Computed values

Mn2 cluster on Rh(111), lowest-energy isomer identified, without surface reaction by PBEsol (remark: the same calculation in r2SCAN+rVV10 missed its lab check) → Eb/n relative to isolated adatoms (positive = attractive) 0.07 eV, single-atom removal energy, referenced to an isolated adatom on the surface 0.13 eV, average binding energy per atom of the supported cluster, free-atom reference (positive = bound) 4.05 eV
elemental ruthenium (Ru) [P63/mmc], ordered alloy formed by replacing 1 out of every 16 Ru atoms with P, neutral Ru15P cell of symmetry Pm, in tension along [0001], other stresses relaxed by r2SCAN (remark: run without spin, though a magnetic state lies lower at the highest stress; the cell distorts with no load, and only one orientation of that was followed) → true axial stress σt under 1% tensile strain 4.25 GPa, true axial stress σt under 2.5% tensile strain 10.3 GPa, true axial stress σt under 5% tensile strain 19.4 GPa, true axial stress σt under 7.5% tensile strain 26.9 GPa, true axial stress σt under 8.8% tensile strain 29.4 GPa, true axial stress σt under 10% tensile strain 30.9 GPa
zinc-blende gallium monoarsenide [F-43m], interstitial N atom (N(i)), charge -1, Cs symmetry, local vibrational mode: the 2nd highest of 3 by RPBE at r2SCAN's lattice → ω_harm (64-site cell, 1 k-point) 599 cm⁻¹
third transition state in the aqueous cleavage of the Si-O bond of Si(NH2)2(OH)-OSiH3 (a cluster model of silicon oxynitride) by two HF, 3 further explicit waters, etchant at 1 mol/L, its parts already together, associative path; at this point: Si-O forms and H transfer by ωB97M-V/SMD//B3LYP-D4 → WBI(Si–O_leaving) 0.67, IAO-derived charge of the silicon center 1.89 e, IAO partial charge of the leaving oxygen atom -1.02 e, Wiberg bond order of the Si–O bond being formed 0.10
2H-aluminium nitride, S substitutional on N (SN), total magnetic moment 0 μB for q = +1 and 1 μB for q = 0 by HSE06 → charge-state transition level (1+/0) referenced to the VBM 5.29 eV, donor ionization energy (1+/0) 0.30 eV
h-boron nitride, pair made of a Be substitutional on B and a Be substitutional on B (BeB–BeB), at the measured lattice, charge -1, spin 1/2, about C2 symmetry, nucleus: N with 1 B at 1.41 Å and 2 Be at 1.58 Å, with the most spin by r2SCAN on HSE06 geometries (remark: in a test radical the isotropic part was over 25% off the all-electron value) → isotropic hyperfine parameter A_iso of ¹⁴N 35.7 MHz, ¹⁴N dipolar HFCC A_dip (A∥ = A_iso + 2A_dip) 33.3 MHz
Al(C2H5)2I adsorbed on Al/Cu-terminated η2-CuAl(001) (axes b < c < a) by r2SCAN+rVV10//rev-vdW-DF2 (remark: the same calculation in rev-vdW-DF2 missed its lab check) → surface binding energy of the adsorbate, Eb (negative if bound) -2.06 eV, formation energy ΔEf with respect to solid aluminum and gaseous CH4, HI and H2 0.04 eV
zinc blende AlN with Li on 12.5% of the cation sites and Si on 25% of the cation sites, stress-free, one quasi-random Al30Si12Li6N48 cell by HSE06 on r2SCAN+rVV10 geometries (remark: not checked against measurements) → valence-band maximum relative to that of the wurtzite phase, aligned at the anions 0.51 eV, E_CBM − E_CBM(wurtzite), aligned at the anions -1.01 eV
Si-C scission of SiF3-CH2NH2 by OH⁻ in water, modelling a low-k film before or after plasma exposure, associative alternative to the lowest reaction path identified, at 1 M etchant with 3 more explicit waters by LC-ωPBE-D3(BJ)/SMD//B3LYP-D4 (remark: this method missed its lab check) → Gibbs energy of activation at 25 °C taken as the largest increase from the reactants or any preceding minimum 139.5 kJ/mol
β-Si3N4(0001) with 6.0 NH2/nm² and 6.0 NH/nm², those unreacted N-H bonds that were held in place (21 per cell) around the step N-H* + RuCp2 → N-Ru(C5H5)* + CpH, 1.5 nm² per periodic cell by finite-field PBEsol (remark: not checked against measurements; the product may have lower forms; each bond is taken as a local mode) → ΣI_IR of their stretches (after the step, E ∥ surface normal) 175 km/mol
monoclinic HfO2(-111), hydroxylated with 2.3 nm⁻² terminal OH, 2.3 nm⁻² bridging OH and 2.3 nm⁻² H2O, reaction O-H* + Ti(OiPr)4 → O-Ti(OiPr)3* + iPrOH (first ligand exchange), in-plane supercell area 1.31 nm² by r2SCAN+rVV10 → d(H–O) at the TS (bond formed) 1.25 Å, d(Ti–O) at the TS (bond formed) 2.01 Å, d(O–H) at the TS (bond cleaved) 1.18 Å, d(Ti–O) at the TS (bond cleaved) 2.01 Å, νi(TS), lower bound 572 cm⁻¹
N2H4* → NH2NH* + H* on Mo(110) already carrying 1.8 × 10¹⁴ CH2CHCHCH2/cm², slab cell with a surface area of 1.12 nm² by rev-vdW-DF2 (remark: the layer has a lower arrangement that the search missed) → transition-state N–H bond length for the bond being broken 1.39 Å, magnitude of the imaginary vibrational wavenumber at the saddle point, slab kept rigid 1343 cm⁻¹, q_Bader(ads) at the TS -0.41 e, E_ZPE(TS) − E_ZPE(IS) -0.22 eV
germanium(II) telluride (GeTe) [R3m], polar rhombohedral, tensile loading along [2-1-10] with the other five stress components relaxed by r2SCAN (remark: past the first instability in r2SCAN) → transverse strain ε⊥ orthogonal to [01-10] and the load under an applied tensile strain of 5% -1.6 %, transverse strain ε⊥ orthogonal to [01-10] and the load under an applied tensile strain of 7.5% -1.9 %, transverse strain ε⊥ orthogonal to [01-10] and the load under an applied tensile strain of 10% -2.1 %, transverse strain ε⊥ orthogonal to [01-10] and the load under an applied tensile strain of 12.5% -2.0 %, transverse strain ε⊥ orthogonal to [01-10] and the load under an applied tensile strain of 15% -1.6 %, transverse strain ε⊥ orthogonal to [01-10] and the load under an applied tensile strain of 17.5% -0.7 %
alpha-Al2O3 [R-3c], Ta on Al's site, net spin 3 μB at charge -1 and 2 μB at charge -2 by HISS (remark: one vibration describes it poorly; from an extrapolated curve; such barriers missed their lab check, and real ones can be far lower) → Marcus activation energy for electron capture by the defect in charge state -1 0.31 eV
Ta(110) with 3.3×10¹⁴ cm⁻² Br adsorbed on the terrace, etch step *TaBr + *Br → TaBr2(g) (the Ta is an adatom, and takes Br from the terrace), 1.23 nm² slab cell by r2SCAN+rVV10 (remark: the saddle may be that of another motion) → zero-point energy correction to the barrier height -0.01 eV
pristine (110) face of RuO2, ordered monolayer of the thiol C12H26S (R-SH → RS* + H*, R = dodecyl, H* on a surface anion), 1-molecule cell, 2.55 molecules/nm² by r2SCAN+rVV10 on rev-vdW-DF2 geometries (remark: not checked against measurements; r2SCAN+rVV10's magnetism here may be an artefact) → φ (uncoated substrate) 5.60 eV